Simulation summary

[r2SCAN meta-GGA] CaMnF6 [Fm-3m], substitutional Na on the Ca site, substitution level 1/4: lattice parameter along the a axis = 8.092 Å, doped-site bond distance d_avg, averaged over the 6 nearest neighbours = 2.272 Å, per-atom volume change ΔV/V_0 = -0.565 %
[DFT (PBEsol)] Nb2CoNi3(10-10) [P63/mmc], 8.2 Å thick layer: work function Φ = 4.40 eV
[r2SCAN meta-GGA] La2Pd5Zn2 [P4/mmm], substitutional Sr on the La site (16-fold site), substitution level 1/8: lattice parameter along the a axis = 4.261 Å, lattice constant c = 9.371 Å, doped-site bond distance d_avg, averaged over the 16 nearest neighbours = 3.316 Å, per-atom volume change ΔV/V_0 = 0.102 %
[BEEF-vdW] FeCo4Ni7(001) [P-1], 6.0 Å thick layer: work function Φ = 5.14 eV
[HSE06 hybrid DFT] Ti2RhC [R-3m], neutral C vacancy, calculated in a cell of 28 atoms: electronic DOS in a window of about ±0.4 eV centered on the Fermi energy = 0.487 states/eV per atom
[HSE06 hybrid DFT] Ti5WCo4(110) [P4/mmm], 6.4 Å thick layer: work function Φ = 4.46 eV
[r2SCAN+SOC] YScSe2 [P4/mmm], substitutional Cl on the Se site (next to 2 Sc and 4 Y), substitution level 1/16 (remark: doubtful: it includes the strain energy of another functional's geometry): substitution energy = 1.23 eV
[DFT-LDA] Sr2Ca2SbBiO [I4mm]: harmonic mean of the directional hole effective masses = 0.216 m₀
[DFT-LDA] La2Rh3AuGa4 [P-4m2]: electronic DOS in a window of about ±0.4 eV centered on the Fermi energy = 0.748 states/eV per atom
[HSE06 hybrid DFT] La2PdGa10 [I4/mmm]: electronic DOS in a window of about ±0.4 eV centered on the Fermi energy = 0.228 states/eV per atom
[HSE06 hybrid DFT] MgZn2S3 [P31m], P substituting for S (next to 4 Zn), 1 in 18 (remark: doubtful: it includes the strain energy of another functional's geometry): substitution energy = 3.06 eV
[r2SCAN meta-GGA] Ta2MoZn2 [P4/mbm]: mean atomic volume = 15.7 A^3/atom
[HSE06 hybrid DFT] Zr2Pd9Ga [P4/mmm], substitutional Ta on the Zr site, substitution level 1/4: electronic DOS in a window of about ±0.4 eV centered on the Fermi energy = 0.101 states/eV per atom
[DFT (PBEsol)] RuPdGa2(110) [Fm-3m], 6.4 Å thick layer (remark: doubtful): electronic DOS in a window of about ±0.2 eV centered on the Fermi energy = 0.565 states/eV per atom
[r2SCAN meta-GGA] SnGeSe4, free-standing 2D crystal: electron affinity χ = 5.50 eV
[HSE06 hybrid DFT] Sr2Pt5Ag5 [Pmmm], substitutional Al on the Pt site (next to 5 Ag and 3 Pt), substitution level 1/10 (remark: doubtful: it includes the strain energy of another functional's geometry): substitution energy = -0.85 eV
[r2SCAN+rVV10] K2AuBr5 [C2/m] (remark: doubtful): m_e* = 0.31 m₀
[HSE06 hybrid DFT] Sr2Pd4P3 [I-4m2], (100) surface, 6.3 Å film: computed E_gap = 0.00 eV
[HISS] Cu2GeO3 [Cc]: m_e* = 0.52 m₀
[PET-OMAD-S (machine-learned potential)] MoCuAl4 [P4/mmm] (remark: without LO-TO splitting): highest Γ-point phonon frequency = 339 1/cm
[r2SCAN meta-GGA] ScRuNiSi2 [I-4m2], (100) surface, 5.8 Å film: surface energy γ = 2.24 J/m²
[r2SCAN meta-GGA] NbW2Mo [Immm]: mean atomic volume = 16.3 A^3/atom
[HSE06 hybrid DFT] Pt3Ag3Te8 [R-3m], substitutional I on the Te site (next to 1 Ag and 3 Pt), substitution level 1/16: electronic DOS in a window of about ±0.4 eV centered on the Fermi energy = 0.432 states/eV per atom
[r2SCAN meta-GGA] Ru2Pt5AgAl7 [Cm]: electronic DOS in a window of about ±0.4 eV centered on the Fermi energy = 0.502 states/eV per atom